Calculated properties

| crystal | case | method | remark | result |
|---|---|---|---|---|
| Si dangling bond back-bonded to three C atoms near the interface of SiO2 on the polar faces of 4H-SiC (model 3) | 0.6 Å into the 4H-SiC from interface 1, the Si face, (0001), of 4H-SiC against SiO2, total charge 0, reaction: Si• + HF → Si-F + H | RPBE | one path at one site in one model; the released atom ends up bonded, not free; not checked against measurements | energy of the initial state relative to the neutral dangling bond alone and HF in the gas 0.11 eV; energy of the transition state relative to the neutral dangling bond alone and HF in the gas 1.22 eV; energy of the final state relative to the neutral dangling bond alone and HF in the gas -2.11 eV |
| Ge_2O≡Ge dangling bond near the Ge(001)/HfO2 interface | 0.4 Å into the Ge from interface 2, the lower (001) face of Ge against HfO2, total charge 0, reaction: among the atoms of Ge• + HF, a step that breaks Ge-O, O-Hf, O-Hf, O-Hf, Hf-O, Hf-O, Hf-O, O-Hf, O-Hf, O-Hf, O-H and Hf-F and forms Ge-F and Ge-H | RPBE | one path at one site in one model; the start was held apart, and is no minimum; may include a change elsewhere in the stack; the path dips below its start; not checked against measurements | energy of the initial state relative to the neutral dangling bond alone and HF in the gas -0.22 eV |
| a Si dangling bond (backed by two Ge and one O) near the interface of HfO2/SiO2 on Si0.75Ge0.25(001) strained to Si | 0.4 Å into the Si0.75Ge0.25 from interface 4, the lower (001) face of Si0.75Ge0.25 against SiO2, total charge 0, reaction: Si• + HF → Si-F + H | RPBE | one path at one site in one model; the released atom ends up bonded, not free; an end point may not be fully relaxed; the path dips below its start; not checked against measurements | energy of the initial state relative to the neutral dangling bond alone and HF in the gas -0.29 eV |